Within r2SCAN+rVV10, hexagonal aluminum nitride (11-20) grown on cubic SiGe(110) is found to have a work of separation (WoS) of 1.93 J/m^2, a minimum atom–atom distance between film and substrate of 1.79 Å and an interface dipole of -1.22 eV.
Cr(110) on TiO2(101) (rutile structure) was studied in r2SCAN+rVV10, where its vertical distance across the interface equals 1.34 Å.
the a-HfO2/Sr3Ir interface was studied in r2SCAN (remark: a learned potential made the glass; this method failed a lab check: effective work function on HfO₂), where its eWF equals 3.26 eV.
the orthorhombic calcium sulfate (100)/zircon-type calcium chromate (100) heterointerface was studied in r2SCAN+rVV10 with HSE06 band edges, where its valence band lineup (CaSO4 measured from CaCrO4) equals -0.185 eV and its conduction band lineup (CaSO4 measured from CaCrO4) equals 4.47 eV.
Within r2SCAN+rVV10, rock-salt potassium hydride (100) grown on rhombohedral LaCuO2(01-12) is found to have a work of separation (WoS) of 0.564 J/m^2, a minimum atom–atom distance between film and substrate of 2.64 Å and an interface dipole of -1.19 eV.
Within r2SCAN+rVV10 with HSE06 band edges, the hexagonal cadmium selenide (11-20)/cubic sodium selenide (110) heterointerface, coincidence cell 3 is found to have a valence band lineup (CdSe measured from Na2Se) of 0.186 eV and a conduction band lineup (CdSe measured from Na2Se) of -1.30 eV.
the β-Ga2O3/β-AlGaO3 heterojunction grown on β-AlGaO3(−201) was studied in a dielectric-dependent hybrid with spin–orbit coupling, where its conduction band lineup (β-AlGaO3 measured from β-Ga2O3) equals 0.870 eV, its calculated energy gap of β-Ga2O3 equals 5.24 eV and its calculated energy gap of β-AlGaO3 equals 6.33 eV.
Within r2SCAN+rVV10 with HSE06 band edges, P63mc AlN(10-10) on Cmcm SnSe(010) is found to have a valence band lineup (AlN measured from SnSe) of -2.30 eV and a conduction band lineup (AlN measured from SnSe) of 2.85 eV.
Within r2SCAN, W7C3 (space group P63) is found to have a bulk modulus B0 of 349 GPa.
the rhombohedral RbLaS2(10-14)/orthorhombic zinc orthostannate (100) [spinel (110)] heterointerface was studied in r2SCAN+rVV10 with HSE06 band edges, where its valence band lineup (RbLaS2 measured from Zn2SnO4) equals 2.16 eV and its conduction band lineup (RbLaS2 measured from Zn2SnO4) equals 2.78 eV.
AuLa on amorphous ZrO2 was studied in r2SCAN (remark: a learned potential made the glass), where its separated-electrode WF equals 2.76 eV and its work of adhesion Wad for rigid separation equals 3.16 J/m^2.
fluorite calcium fluoride (110) grown on rhombohedral barium titanate (11-20) was studied in r2SCAN+rVV10, where its work of separation (WoS) equals 1.04 J/m^2, its minimum atom–atom distance between film and substrate equals 2.23 Å and its interface dipole equals -1.00 eV.